Crystal, Space group, Case, Functional, Substitutional energy [eV]
tetragonal MgPt2In, "P4/mmm, tetragonal", "substitutional mercury impurity at the indium site, 1 out of 8", PET-OMat-S (machine-learned potential), 0.71
rhombohedral Cd2Zn5S7, "R3m, rhombohedral", "substitutional iodine impurity at the sulfur site (site 5 of 7), 1 out of 21", r2SCAN meta-GGA, 2.61